First-principles data

| Compound | System | Method | Remark | Quadrupole coupling C_Q of ¹¹⁵In [MHz] | Field-gradient asymmetry η |
|---|---|---|---|---|---|
| underdense amorphous InGaZnO4 of density 4.75 g/cm³ | In atom (with a share of the trapped electrons; neighbours O at 2.02, 2.03 and 2.12 Å; nearest metal Ga at 2.80 Å; 1.83 Å from the defect) at an O vacancy (charge 0; the missing O was bonded to 2 In and 1 Ga; nearest metals In at 1.7 Å, Ga at 1.7 Å, In at 1.8 Å, Zn at 3.4 Å and In at 3.8 Å) | r²SCAN | such values missed their lab check, which had only other elements; a learned potential made the glass | -245 | 0.75 |